Computed values

Crystal; Symmetry; Case; Method; Result
V6Fe7; R-3m, #166; -; r2SCAN meta-GGA; "shear elastic modulus 89 GPa; Young's modulus of elasticity 224 GPa"
Ba7CaW16O48; C2/m; -; r²SCAN+U; ΔEf -2.46 eV per atom
Sr2CuAl7; P-4m2, #115; Li interstitial; r2SCAN meta-GGA; "binding energy of an extra lithium atom to the host lattice -0.46 eV; insertion voltage for a single Li atom -0.46 V; volume change on inserting one Li atom 12.5 Å3; change in total magnetic moment of the cell on adding one Li atom 0.00 μB"
Sc6SbS5; C2/m, #12; (10-1) facet; r2SCAN meta-GGA; surface formation energy 0.53 J/m^2
Ru2Zn2B; Cmcm, #63; -; r2SCAN meta-GGA; V/N 12.3 Å³/atom
Y4IrGa12; Im-3m, #229; -; r2SCAN meta-GGA; total magnetic moment per atom 0.00 Bohr magnetons per atom
AsPO4; Pnma, #62; -; HSE06 hybrid DFT; calculated Eg 6.53 eV
BiNiSe; P2_13, #198; (100) facet; r2SCAN meta-GGA; adsorption energy of the undissociated H2O molecule with the r²SCAN meta-GGA -0.33 eV
AgAlSnS4; P4_122, #91; (100) facet; r2SCAN meta-GGA; surface formation energy 0.50 J/m^2
CrSnSe3; R-3; scheme: MBD-FI, parts: layers; HSE06+MBD-FI (on r²SCAN+rVV10's structures); interlayer binding energy (HSE06+MBD-FI) 19.5 meV Å⁻²
Sm3WO7; C222_1, #20; (110) facet; r2SCAN meta-GGA; surface formation energy 1.06 J/m^2
wolframite-type MgWO4; P2/c, #13; (010) facet; r2SCAN meta-GGA; surface formation energy 0.66 J/m^2